We ran revTPSS on trigonal In4TeSeS2 [No. 156] (+1.5% biaxial strain in the (0001) plane, other dimensions held) and found that its calculated E_gap is 0.3 eV.